harmonic transition-state theory on r²SCAN+rVV10//rev-vdW-DF2 gives the dissociation of adsorbed Si₃H₈ into adsorbed SiH₃SiHSiH₃ and H on CO-precovered Co/Si-terminated CoSi(100) (3.4 CO/nm²) (periodic surface cell of 1.17 square nanometres) (remark: the same calculation in rev-vdW-DF2 missed its lab check on clean surfaces' barriers; an adsorbate has partly split; the barrier may be too low, as DFT didn't follow the whole path; the slab's lower magnetic state isn't used) a log10 of the backward rate constant in s⁻¹ (300 °C, per site at unit coverages) of 3.4.

optB88-vdW//rev-vdW-DF2 gives the reaction H2* → 2 H* on Mo(321) precovered with 7.2 Cl per nm² (1.11 nm² cell) (remark: not checked against measurements) a reaction energy (each species adsorbed separately) of -0.87 eV.